First-principles data

DFT (r2SCAN) run on B1 O3 Sb1, titanium incorporated on the antimony sublattice in a sheet, 1-in-6 replacement finished: net spin moment of the cell = 1 μB, largest spin moment on one atom = 0.642 μB
DFT (r2SCAN) run on Mn1 P1 Rh1(001) slab (Pnma, #62), film thickness 14.0 Å finished: surface energy = 1.5 J/m²
DFT (r2SCAN) run on Ce1 Ge1 Ti1 (I4/mmm, #139) (remark: doubtful) finished: volume = 23 Å³ per atom
DFT (r2SCAN) run on Al4 Co3 Pt1 (R3, #146) finished: volume = 13 Å³ per atom
LAK run on Ag1 Ca1 S3 Y1 (P2₁/m, #11), neutral vacancy on the silver sublattice, 24-atom simulation cell, with respect to the elemental phases (remark: doubtful: it includes the strain energy of another functional's geometry) finished: formation energy = 0.4 eV
RS-DDH run on Ca1 Ge3 S4 (Pm, #6), aluminum incorporated on the germanium sublattice (site 1 of 3), 8.33% Al doping finished: calculated widest gap near the Fermi level = 0.545 eV, calculated gap between filled and empty levels = 0.000 eV
rVV10 run on S4 Se4 Sn1 W3 (Pm, #6), neutral tin-on-tungsten antisite (next to 1 S and 5 Se), 24-atom host supercell finished: density of states within about 0.4 eV of the Fermi level = 0.424 states/eV per atom
hybrid DFT (HSE06) run on C3 N6 Y2 (C2/m, #12), chlorine incorporated on the nitrogen sublattice (site 3 of 3), 8.33% Cl doping finished: calculated widest gap near the Fermi level = 4.404 eV, calculated gap between filled and empty levels = 4.404 eV
hybrid DFT (HSE06) run on Mg15 Sb1 (P-6m2, #187), neutral antimony-on-magnesium antisite (site 2 of 5), Sb-rich environment, 48 atoms per supercell (remark: doubtful: it includes the strain energy of another functional's geometry) finished: formation energy = -0.5 eV
vdW-DF3-opt1 run on orthorhombic platinum silicide finished: density of states within about 0.4 eV of the Fermi level = 0.241 states/eV per atom
hybrid DFT (HSE06) run on Cs2 F4 V1(100) slab (I4/mmm, #139), film thickness 6.3 Å (remark: not the ground state) finished: mean distance to the nearest neighbour = 2.355 Å, distance between the film's outermost nuclei = 4.265 Å, shortest distance between two atoms = 2.058 Å
DFT (r2SCAN) run on Be2 Cd2 S7 Zn3 (Cm, #8) finished: lattice constant a = 12.57 Å, lattice constant b = 3.757 Å, lattice constant c = 11.55 Å
hybrid DFT (HSE06) run on PtAgCuAl9 (P4mm), Ga substituting for Al (site 9 of 9), 1 in 36 finished: substitution energy = 0.1 eV
r²SCAN+D3(BJ) run on niobium disulfide (P-6m2, #187), arsenic incorporated on the sulfur sublattice (site 3 of 4), 1-in-24 replacement finished: lattice constant a = 3.343 Å, lattice constant c = 23.65 Å, mean distance from the doped site to its 3 nearest neighbours = 2.576 Å, change in volume per atom = -1.089 %
DFT (r2SCAN) run on Hf2 N4 Nb1 Zr1(100) slab (I-4m2, #119), film thickness 4.5 Å finished: surface energy = 1.5 J/m²
hybrid DFT (HSE06) run on Co3 Si1, (100) surface slab, thickness t ≈ 8 Å finished: density of states within about 0.2 eV of the Fermi level = 0.172 states/eV per atom, spin polarisation near the Fermi level = 27.73 %, largest spin moment on one atom = 1.821 μB
OFR2 run on In1 La2 Sc1 Se6 (Pm, #6) (remark: doubtful: it includes the strain energy of another functional's geometry) finished: formation energy = -1.6 eV per atom
r²SCAN+D3(BJ)-ATM run on Ag1 Rh1 Sr4(010) slab (C2/c, #15), film thickness 14.4 Å finished: calculated band gap = 0.0 eV
r²SCAN+D3(BJ) run on copper stannate (Pmma, #51) finished: density = 6.619 g/cm³, mean distance to the nearest neighbour = 2.014 Å, lattice constant a = 6.567 Å, lattice constant b = 3.542 Å, lattice constant c = 4.967 Å, mean distance from Sn to its 4 nearest neighbours = 2.062 Å
DFT (PBEsol) run on Al6 Rh1 Zn2(10-10) slab (P-62m, #189), film thickness 12.3 Å finished: density of states within about 0.2 eV of the Fermi level = 0.383 states/eV per atom
HSEsol run on Ca1 Ga1 Si1 Zn2(100) slab (I-4m2, #119), film thickness 4.0 Å finished: calculated band gap = 0.0 eV
r²SCAN-L run on In5 Ni1 Rh4(101) slab (P4/mmm, #123), film thickness 9.2 Å (remark: doubtful: it includes the strain energy of another functional's geometry) finished: surface energy = 1.7 J/m²
PET-MAD-S 1.6 (machine-learned potential) run on MgSc4Zr (P4/mmm) finished: volume = 24 Å³ per atom
r²SCAN+rVV10 run on Cu1 In1 S1 Te1(010) slab (Cc, #9), film thickness 12.4 Å finished: ionization energy = 5.0 eV
hybrid DFT (HSE06) run on perovskite strontium hafnium sulfide (Pnma, #62) finished: calculated widest gap near the Fermi level = 2.302 eV, calculated gap between filled and empty levels = 2.302 eV
DFT (r2SCAN) run on Cu1 Ge4 Zr2(001) slab (Cmcm, #63), film thickness 7.5 Å finished: surface energy = 1.5 J/m²
r²SCAN+D3(BJ) run on Mg1 O8 Sn7 (Amm2, #38), 2D slab, 1 monolayer (remark: doubtful) finished: electron affinity = 2.4 eV
hybrid DFT (HSE06) run on β-calcium tetraborate finished: calculated widest gap near the Fermi level = 8.543 eV, calculated gap between filled and empty levels = 8.543 eV
DFT (r2SCAN) run on Au1 Sc4 Se3 (P2/c, #13), neutral hydrogen interstitial, 32-atom simulation cell, with respect to the elemental phases finished: formation energy = 0.1 eV
rev-vdW-DF2 run on Au1 P8 Pd3 (R-3, #148) finished: density of states within about 0.4 eV of the Fermi level = 0.354 states/eV per atom
hybrid DFT (HSE06) run on C3 Nb4 Ta1 V1 (P3m1, #156), neutral tantalum-on-vanadium antisite, 36-atom simulation cell, with respect to the elemental phases (remark: doubtful: it includes the strain energy of another functional's geometry) finished: formation energy = -0.5 eV
DFT (r2SCAN) run on Co1 Si1 V1(11-20) slab (P6₃mc, #186), film thickness 3.9 Å finished: work function = 4.7 eV